{"compound": "α-Al2O3", "space_group": "No. 167", "system": "Ta_Al center, charge state +2, free-carrier scattering neglected, defect concentration 1 × 10²⁰ cm⁻³, directionally averaged", "method": "PBEsol (partly with r²SCAN force constants) + T-matrix and Boltzmann transport", "remark": "the same calculation in r2SCAN missed its lab check on dopants that give free carriers; the defect's scattering is probably a little low; may not be converged in the phonon mesh", "reduction of the lattice thermal conductivity at 300 K [%]": 35, "added thermal resistivity at 300 K [m K/kW]": 15}
{"compound": "zinc-blende GeSi", "space_group": "No. 216", "system": "In_Si center, ordered structure, -1 charge state, defect concentration 1×10²⁰ cm⁻³, electron-phonon scattering neglected", "method": "HSE06 (partly with r²SCAN force constants) + T-matrix and Boltzmann transport", "remark": "the same calculation in r2SCAN missed its lab check on dopants that give free carriers; the real, disordered material conducts heat much less well", "reduction of the lattice thermal conductivity at 300 K [%]": 62, "added thermal resistivity at 300 K [m K/kW]": 12}
{"compound": "rutile SnO2", "space_group": "P42/mnm", "system": "H on O's site, charge +1, no free-carrier scattering, 1e20 defects/cm³, averaged over directions", "method": "HSE06 (partly with r²SCAN force constants) + T-matrix and Boltzmann transport", "remark": "the same calculation in r2SCAN missed its lab check on dopants that give free carriers; the defect's scattering is probably a little low", "reduction of the lattice thermal conductivity at 300 K [%]": 35, "added thermal resistivity at 300 K [m K/kW]": 11}
{"compound": "zinc-blende ZnSe", "space_group": "F-43m", "system": "B on Zn's site, charge +1, no free-carrier scattering, 1e20 defects/cm³", "method": "HSE06 (partly with r²SCAN force constants) + T-matrix and Boltzmann transport", "remark": "the same calculation in r2SCAN missed its lab check on dopants that give free carriers; the defect's scattering is probably a little low", "reduction of the lattice thermal conductivity at 300 K [%]": 22, "added thermal resistivity at 300 K [m K/kW]": 16}
{"compound": "Si", "system": "Mg_Si center, -2 charge state, 1 × 10²⁰ defects per cm³, excluding phonon scattering by free carriers", "method": "HSE06 (partly with r²SCAN force constants) + T-matrix and Boltzmann transport", "remark": "the same calculation in r2SCAN missed its lab check on dopants that give free carriers", "reduction of the lattice thermal conductivity at 300 K [%]": 46, "added thermal resistivity at 300 K [m K/kW]": 4.9}
{"compound": "ZnInGaO4", "space_group": "No. 160", "system": "N_O center, ordered cell, site: O, coordination: 3 Ga + 1 Zn, charge: 0, unpaired electrons: 1, defect conc.: 1E+20 cm-3, directional avg.", "method": "PBEsol (partly with r²SCAN force constants) + T-matrix and Boltzmann transport", "remark": "the same calculation in r2SCAN missed its lab check; leaves out scattering by the defect's spin or reorientation; the real, disordered material conducts heat much less well; probably a little high, from the phonon mesh", "reduction of the lattice thermal conductivity at 300 K [%]": 3.7, "added thermal resistivity at 300 K [m K/kW]": 1.6}
{"compound": "3C-SiC", "system": "Fe_Si center, with 1 × 10²⁰ cm⁻³ of charge-neutral defects", "method": "HSE06 (partly with r²SCAN force constants) + T-matrix and Boltzmann transport", "remark": "the same calculation in r2SCAN missed its lab check; may not be converged in the phonon mesh; from a small supercell, whose images affect the defect strongly", "reduction of the lattice thermal conductivity at 300 K [%]": 44, "added thermal resistivity at 300 K [m K/kW]": 1.4}
{"compound": "bixbyite In2O3", "space_group": "Ia-3", "system": "vacancy on O's site, charge +2, no free-carrier scattering, 1e20 defects/cm³", "method": "HSE06 (partly with r²SCAN force constants) + T-matrix and Boltzmann transport", "remark": "the same calculation in r2SCAN missed its lab check on dopants that give free carriers; the defect's scattering is probably a little low; the change in the bonds probably reaches beyond the atoms calculated; a lower structure may have been missed; this charge state may not be the stable one", "reduction of the lattice thermal conductivity at 300 K [%]": 13, "added thermal resistivity at 300 K [m K/kW]": 11}
{"compound": "zinc-blende AlP", "system": "Mo_Al center, defect charge +1, spin moment 2 μB, concentration 1·10²⁰ cm⁻³, neglecting scattering by free electrons and holes", "method": "PBEsol (partly with r²SCAN force constants) + T-matrix and Boltzmann transport", "remark": "the same calculation in r2SCAN missed its lab check on dopants that give free carriers; the defect's scattering is probably a little low; leaves out scattering by the defect's spin or reorientation", "reduction of the lattice thermal conductivity at 300 K [%]": 52, "added thermal resistivity at 300 K [m K/kW]": 13}
{"compound": "monoclinic ZrO2", "system": "Sb_Zr center, charge state +1, free-carrier scattering neglected, defect concentration 1 × 10²⁰ cm⁻³, directionally averaged", "method": "r²SCAN + T-matrix and Boltzmann transport", "remark": "this method missed its lab check on dopants that give free carriers; the defect's scattering is probably a little low; the host's anharmonic force constants fit less well than usual", "reduction of the lattice thermal conductivity at 300 K [%]": 18, "added thermal resistivity at 300 K [m K/kW]": 20}
{"compound": "AlN", "system": "As_N center, isotropic average, defect density 1e20 cm-3, +2 charge state, 2 unpaired spins, electron-phonon scattering not included", "method": "r²SCAN + T-matrix and Boltzmann transport", "remark": "this method missed its lab check on dopants that give free carriers; the defect's scattering is probably a little low; leaves out scattering by the defect's spin or reorientation; rough, as its electronic state depends on the k-points", "reduction of the lattice thermal conductivity at 300 K [%]": 75, "added thermal resistivity at 300 K [m K/kW]": 8.9}
{"compound": "GaN", "system": "Li_i center, charge state +1, free-carrier scattering neglected, defect concentration 1 × 10²⁰ cm⁻³, directionally averaged", "method": "PBEsol (partly with r²SCAN force constants) + T-matrix and Boltzmann transport", "remark": "the same calculation in r2SCAN missed its lab check on dopants that give free carriers; the defect's scattering is probably a little low", "reduction of the lattice thermal conductivity at 300 K [%]": 32, "added thermal resistivity at 300 K [m K/kW]": 2.1}
{"compound": "AlAs", "system": "As vacancy, +1 charge state, 1 × 10²⁰ defects per cm³, excluding phonon scattering by free carriers", "method": "r²SCAN + T-matrix and Boltzmann transport", "remark": "this method missed its lab check on dopants that give free carriers; the defect's scattering is probably a little low; a lower structure may have been missed; this charge state may not be the stable one; rough, as an atom is too loosely held to be harmonic", "reduction of the lattice thermal conductivity at 300 K [%]": 79, "added thermal resistivity at 300 K [m K/kW]": 37}
{"compound": "zinc-blende InAs", "space_group": "F-43m", "system": "vacancy on As's site, charge +1, no free-carrier scattering, 1e20 defects/cm³", "method": "r²SCAN + T-matrix and Boltzmann transport", "remark": "this method missed its lab check on dopants that give free carriers; the defect's scattering is probably a little low; the host's gap nearly or wholly closes in this functional; a lower structure may have been missed; this charge state may not be the stable one", "reduction of the lattice thermal conductivity at 300 K [%]": 67, "added thermal resistivity at 300 K [m K/kW]": 83}
{"compound": "β-Si3N4", "system": "C_N center, threefold-axis N site (2c), charge state 0, 1 unpaired spin, defect density 1 × 10^20 cm^-3, isotropic average", "method": "r²SCAN + T-matrix and Boltzmann transport", "remark": "this method missed its lab check; leaves out scattering by the defect's spin or reorientation; this method makes the pure crystal's conductivity far too high; a defect's relative effect may be much too large", "reduction of the lattice thermal conductivity at 300 K [%]": 12}
{"compound": "MgO", "space_group": "Fm-3m", "system": "Ni on Mg's site, charge +2, no free-carrier scattering, 1e20 defects/cm³", "method": "r²SCAN + T-matrix and Boltzmann transport", "remark": "this method missed its lab check on dopants that give free carriers; the defect's scattering is probably a little low", "reduction of the lattice thermal conductivity at 300 K [%]": 18, "added thermal resistivity at 300 K [m K/kW]": 4.1}